{"compound": "a parallel bilayer of boron phosphide on MoS2 with its upper layer shifted 5/6 of the cell's long diagonal from AbA Ab stacking", "system": "sites lettered from the bottom, anions in capitals, strained to a common lattice, AbA Bc is at 1/3", "method": "r2SCAN+rVV10", "remark": "not checked against measurements", "energy relative to AbA Bc stacking [meV per unit cell]": 37.40, "vertical distance between the nearest atomic planes of adjacent layers [Å]": 3.631, "ΔV (top vacuum − bottom vacuum) [mV]": 147.5}
{"compound": "wurtzite AlN", "space_group": "P63mc, No. 186", "system": "(S(N)–N(i)) defect complex, charge 0, atom: N with 1 S at 1.67 Å and 3 Al at 1.80 to 2.10 Å, 1.7 Å from the defect", "method": "HSE06 ΔSCF on r2SCAN geometries", "remark": "such values missed their lab check; less sure, as charge may have moved towards the hole", "N 1s BE shift vs. pristine crystal [eV]": -0.11}
{"compound": "θ-TaN", "space_group": "P-6m2", "method": "RPBE + Boltzmann transport", "remark": "the same calculation in r2SCAN missed its lab check", "a-axis phonon-limited resistivity at 673 K [μΩ cm]": 70.7, "phonon-limited electrical resistivity along c at 673 K [μΩ cm]": 122, "direction-averaged phonon-limited resistivity at 673 K [μΩ cm]": 82.2}
{"compound": "PtSi", "space_group": "Pnma", "system": "free-standing 0.45 nm diameter [100] nanowire, 6 atoms per repeat, as Pt3Si3", "measured": "undoped PtSi (B31, Pnma): band gap = 0 eV (a metal, no gap)", "method": "r2SCAN meta-GGA", "remark": "partly reconstructed from the ideal cut", "theoretical band gap energy E_g [eV]": 0.47}
{"compound": "single Rh atom on suspended single-layer GaSe with one V_Se in the top face", "method": "rev-vdW-DF2 on r2SCAN+rVV10 geometries", "remark": "the same calculation in r2SCAN+rVV10 missed its lab check", "binding energy at the global-minimum site with respect to the free atom, positive if bound [eV]": 6.68, "energy at the top of the pass-through barrier, relative to the atom far from the sheet [eV]": -3.09, "ΔE_min (ref. adatom on pristine sheet) [eV]": -3.57, "transition-state energy for passing through the sheet, relative to an adatom on the pristine sheet [eV]": 0.02}
{"compound": "rutile MgF2", "space_group": "P42/mnm, No. 136", "system": "point defect C(i)", "method": "r2SCAN meta-GGA", "remark": "the spin is unsure; a lower state may be missing", "no. of unpaired electrons for defect charge +4": 0.0, "no. of unpaired electrons for defect charge +2": 0.0, "no. of unpaired electrons for defect charge 0": 2, "no. of unpaired electrons for defect charge -1": 1, "on-site magnetic moment of C in the 0 charge state, integrated over the PAW sphere [Bohr magnetons]": 0.85, "on-site magnetic moment of C in the -1 charge state, integrated over the PAW sphere [Bohr magnetons]": 0.41}
{"compound": "one substitutional copper atom on the molybdenum sublattice 1.7 Å below the hexagonal MoSi2(10-11) surface terminated by silicon", "method": "rev-vdW-DF2", "remark": "this method missed its lab check on pure metals", "substitutional energy of Cu at the Mo site (μ_Cu and μ_Mo from the pure solids) [eV]": 1.90, "segregation energy E_seg with respect to the same type of site at a depth of 4.6 Å (negative if this site is favoured) [eV]": -0.83}
{"compound": "isolated O⁰–As⁰ atom pair", "system": "different orbitals for different spins, lowest state found", "method": "scalar-relativistic Hartree-Fock", "remark": "unlike r2SCAN's", "net number of unpaired electrons at 0.25 Å": 3, "net number of unpaired electrons at 0.6 Å": 3}
{"compound": "amorphous In-Ga oxide (In:Ga = 2:1)", "system": "In atom (bonded to 6 O; 3.45 Å from the defect) at interstitial H (charge +1; as a hydroxyl; nearest metals In at 2.6 Å, In at 2.6 Å, In at 2.9 Å, In at 3.2 Å and Ga at 3.4 Å)", "method": "r2SCAN meta-GGA", "remark": "not checked against measurements; a learned potential made the glass; without the cell's charged background, about 0.2 eV higher per unit of positive charge; with the core hole its sign may differ", "In 1s BE shift (initial state only) vs. mean In BE of the defect-free film [eV]": -0.28, "initial-state In 1s core-level binding energy shift relative to the same atom in the defect-free structure [eV]": 0.05}
{"compound": "Al(CH3)ClI(ads) → Al(CH3)I(ads) + Cl(ads) on Al-terminated Al3Ta(110)", "method": "harmonic transition-state theory on RPBE//rev-vdW-DF2", "remark": "no saddle was found on the path", "log10 k_f(200 °C) in s⁻¹": 9.9, "log10 k_f(300 °C) in s⁻¹": 10.6, "log10 k_f(400 °C) in s⁻¹": 11.1, "log10 of the reactive sticking probability at 300 °C": 0.0}
{"compound": "gaseous N,N'-diisopropylacetamidine (HiPr-amd)", "system": "N atom (bonded to 2 C), single molecule in vacuum", "method": "r2SCAN on r2SCAN+rVV10 geometries", "net Bader charge of the nitrogen atom in the ground state [e]": -1.31, "net Bader charge of the core-ionized nitrogen atom, core-hole charge included [e]": -1.18}
{"compound": "the gas-phase dissociation Ru(CO)4(CNMe)⁺ → Ru(CO)3(CNMe)⁺ + CO", "system": "CNMe: methyl isocyanide", "method": "ωB97M-V//ωB97X-D3(BJ)", "remark": "not checked against measurements; far from the other functionals", "ΔE_diss(0 K) [eV]": 1.00}
{"compound": "Pca21-phase Hf0.5Zr0.5O2 with tin on 6.25% of its cation sites and charge-uncompensated vacancies on 3.12% of its O sites", "system": "fully relaxed, one Hf15Zr15Sn2O62 special quasirandom structure (SQS), single-domain, x_1 along the long axis and x_3 along P, with P referenced to fluorite", "method": "r2SCAN+rVV10", "remark": "not checked against measurements", "e33 [C/m²]": -1.32, "e31 [C/m²]": -1.76, "e32 [C/m²]": -1.81, "e15 [C/m²]": -0.32, "e24 [C/m²]": 0.61}
{"compound": "atomic H adsorbed on amorphous SiO2 with 2.1 OSiMe3 and 2.1 OH per nm²", "system": "at an adsorbate coverage of 0.69 per square nanometre", "method": "HSE06-D3//r2SCAN+rVV10", "remark": "not checked against measurements; one small patch, and a learned potential made the glass; the surface is metastable, as it has a lower form; at best metastable, as a reacted form is lower in r2SCAN+rVV10", "E_slab+ads − E_slab − E_ads,free [eV]": -0.04, "adsorption energy with respect to 1/2 H2(g) [eV]": 2.22}
{"compound": "hydroxylated anatase TiO2(001), with 4.7 terminal OH per nm²", "system": "C atom (in C8H25HfN4; bonded to 3 H and N; one of 8 alike) of reacted Hf(NMe2)4 (turned into C8H25HfN4 (with H from the slab, on O and Ti)), coverage 0.78 per nm²", "method": "HSE06 ΔSCF on r2SCAN+rVV10 geometries", "remark": "not checked against measurements; the real surface's full reconstruction is left out; other products may be lower", "C 1s binding energy minus that of C bonded to 3 H and one N in Hf(NMe2)4 gas [eV]": -0.31}
{"compound": "a shorted capacitor of polar (Pca21) ZrO2 (001) between Ir(111) electrodes", "system": "8 cation planes thick, fcc Ir strained to fit the film, abrupt single-domain model, polarization counted from cubic fluorite", "method": "r2SCAN+rVV10", "remark": "not checked against measurements; the electrode is strained by up to 6.2%", "P_⊥(mid-film)/P_⊥(bulk) [%]": 98}
{"compound": "dissociation of adsorbed OSiO into adsorbed SiO and O on Mo(110)", "method": "r2SCAN+rVV10//rev-vdW-DF2", "remark": "not checked against measurements", "Δ_rE for separately adsorbed species [eV]": -0.64}
{"compound": "the third transition state in the aqueous cleavage of the Ti-O bond of TiF3-OTi(OH)3 (a cluster model of TiO2) by HF2⁻", "system": "3 further explicit waters, etchant at 1 mol/L, a path on which the metal first binds the new group; at this point: H transfer", "method": "B3LYP-D4/C-PCM", "Ti(central)–O(leaving) bond length [Å]": 2.079, "imaginary frequency magnitude [cm⁻¹]": 711}
{"compound": "fluorine interstitial defect in amorphous In-Ga-Zn oxide of metal composition In:Ga:Zn = 2:2:1", "system": "fluoride site in the -1 state, F bound to 2 In (2.13, 2.14 Å), E_F at the CB edge, ref. ½F2", "method": "r2SCAN meta-GGA", "remark": "a learned potential made the glass; not checked against measurements; one site in one model", "defect formation energy E^f[X^q] for q = -1 [eV]": -3.26}
{"compound": "reaction Ir(EtCp)(cod)* + H* → Ir(cod)* + EtCpH* on Si-terminated IrSi(011) (axes b < a < c)", "system": "EtCpH: 1-ethylcyclopentadiene, cod: 1,5-cyclooctadiene", "method": "optB88-vdW//rev-vdW-DF2", "remark": "the same calculation in rev-vdW-DF2 missed its lab check; the path may rise further; the barrier may be far too high, as the path may not begin at the reactant's lowest pose; only an estimate, as no saddle converged", "activation energy relative to the separately adsorbed reactants [eV]": 1.97}
{"compound": "clean amorphous InGaZnO4 surface", "system": "Al atom (in CH3Al; bonded to C, and to 2 O of the surface) of the adsorbed product of the step AlMe2* → AlMe* + Me* (earlier: AlMe3 monomer dissociates at its bond to Me), surface concentration Γ = 0.86 nm⁻²", "method": "r2SCAN+rVV10", "remark": "one small patch, and a learned potential made the glass; the product may have lower forms", "d_Al-C [Å]": 1.94, "min. Al-O bond length (to surface) [Å]": 1.69, "max. Al-O bond length (adsorbate-substrate) [Å]": 1.72, "vertical distance above the highest heavy atom of the adsorbate-free surface [Å]": -0.3}
{"compound": "gas-phase electron-impact dissociative ionization SeO2F2 + e⁻ → O⁺ + SeOF2 + 2e⁻", "method": "PBE0-D3(BJ)//ωB97X-D3(BJ)", "remark": "not checked against measurements", "thermochemical threshold E_th(0 K) [eV]": 15.93}
{"compound": "Al(N(CH3)2)Cl2* → AlCl2* + N(CH3)2* on the Al-terminated Al3Ti(110) surface", "method": "RPBE//rev-vdW-DF2", "remark": "this method puts whole depositions too far uphill", "Δ_rE for separately adsorbed species [eV]": 0.21}
{"compound": "Pca21-phase HfO2 with tin on 6.25% of its cation sites and charge-uncompensated vacancies on 1.56% of its O sites", "system": "σ = 0, one Hf30Sn2O63 SQS supercell, coherent polarization reversal with polar/spacer layer exchange", "method": "r2SCAN meta-GGA", "remark": "not checked against measurements", "polarization reversal barrier [meV per formula unit]": 53.7, "energy difference between the reversed and initial states at fixed dopant positions [meV per formula unit]": 18.2, "c-axis spontaneous polarization, half the polarization change on switching [μC/cm²]": 48.1}
{"compound": "the gas-phase dissociation SeCl(OMe)⁻ → Se(OMe) + Cl⁻", "method": "ωB97M-V//ωB97X-D3(BJ)", "remark": "not checked against measurements", "ΔE_diss(0 K) [eV]": 0.74}
{"compound": "monoclinic HfO2", "space_group": "P21/c, No. 14", "system": "point defect Li(Hf), charge -1, atom: Hf with 6 O at 2.04 to 2.20 Å, 3.7 Å from the defect", "method": "PBEsol ΔSCF on r2SCAN geometries", "remark": "such values missed their lab check, which had only other elements; the frozen core may make Hf's shifts 10 to 20% too large", "Hf 4f BE shift vs. pristine crystal [eV]": -0.07}
{"compound": "Ta2Be", "space_group": "I4/mcm", "method": "HSE06 hybrid DFT", "remark": "not checked against measurements", "total Fermi surface area, summed over both spins [Å⁻²]": 23.0, "mean Fermi velocity v_F [×10⁵ m/s]": 5.25, "electronic density of states at the Fermi energy, N(E_F) [states/(eV atom)]": 0.440}
{"compound": "gas-phase reaction [WH5]2 → 2 WH5", "method": "CCSD(T)//PBE0-D3(BJ)", "remark": "not checked against measurements", "enthalpy change of dissociation at 298 K [kJ/mol]": 407.3}
{"compound": "aqueous reaction of HCl with Ge(OH)3-NHGe(OH)3 (a model cluster for the oxidised surface of germanium nitride) that breaks the Ge–N bond", "system": "associative reaction path, 1 M etchant as a preformed complex, 3 added explicit waters", "method": "PBE0-D3(BJ)/SMD//B3LYP-D4", "remark": "this method missed its lab check", "Gibbs free energy of association of the separated reactants into the reactant complex at 25 °C [kJ/mol]": -15.6, "Gibbs free energy change at 25 °C from the separated reactants to transition state 1 (Ge-Cl bond-forming step) [kJ/mol]": 3.3, "G(adduct intermediate) − G(separated reactants) at 25 °C [kJ/mol]": -21.2, "ΔG of TS2 vs. separated reactants (Ge–N cleavage, 25 °C) [kJ/mol]": 9.7, "free energy of the product complex with respect to the isolated reactants at 25 °C [kJ/mol]": -19.1}
{"compound": "thermal ALD of Ru on Ru(0001) from alternating pulses of ruthenocene (RuCp2) and (CH3)2NNH2", "system": "doses: 10 Pa for 2 s then 100 Pa for 10 s, with 5 s purges", "method": "a mean-field microkinetic model on rev-vdW-DF2 (worse than guessing on published processes)", "remark": "this model missed its lab check; the model has no sink for the precursor's carbon, so any that stays limits growth; no growth of Ru, with solid C favoured; that may be false, as this functional puts deposition too far uphill; not yet steady", "net growth per cycle of ruthenium at a deposition temperature of 100 °C [atoms/nm²]": 0.00}
{"compound": "a single Cu adatom at a close-packed step, with Ni in every second site of its edge, of Cu(100)", "method": "transition-state theory on PBEsol with r2SCAN+rVV10's prefactor", "remark": "the same calculation in r2SCAN+rVV10 missed its lab check on barriers; the added element's arrangement is assumed; the prefactor is assumed, and may be tenfold off", "rate constant k(25 °C) per path for descent of the step by the exchange mechanism [s⁻¹]": 16, "rate constant k(100 °C) per path for descent of the step by the exchange mechanism [s⁻¹]": 3100, "rate constant k(250 °C) per path for descent of the step by the exchange mechanism [s⁻¹]": 1.3e+06, "rate constant k(400 °C) per path for descent of the step by the exchange mechanism [s⁻¹]": 3.5e+07}
{"compound": "amorphous form of Ga2O3", "system": "Ga atom (bonded to 5 O; to 4 O without the defect; 2.56 Å from the defect) at interstitial H (charge -1; as a hydroxyl; nearest metals Ga at 2.6 Å, Ga at 2.6 Å, Ga at 2.8 Å, Ga at 2.9 Å and Ga at 3.1 Å)", "method": "LAK on r2SCAN geometries", "remark": "such values missed their lab check; a learned potential made the glass; metals trap two of the electrons, and in HSE06 such forms are almost never as stable as charge +1; includes a lasting rearrangement of the glass", "nuclear quadrupole coupling constant C_Q of ⁷¹Ga [MHz]": -16.6}